Computed values

r2SCAN+rVV10 predicts that TaNiTe2 [Pmna, No. 53] has a states at the Fermi level per eV per atom of its element (Ni 3d) of 0.36, a states at the Fermi level per eV per atom of its element (Ta 5d) of 0.85, a states at the Fermi level per eV per atom of its element (Te 5s) of 0.008 and a states at the Fermi level per eV per atom of its element (Te 5p) of 0.18.

r²SCAN gives SrMg5Sn2 [Immm, No. 71] a states at the Fermi level per eV per atom of its element (Sr 4d) of 0.37, a states at the Fermi level per eV per atom of its element (Sn 5s) of 0.037 and a states at the Fermi level per eV per atom of its element (Sn 5p) of 0.31.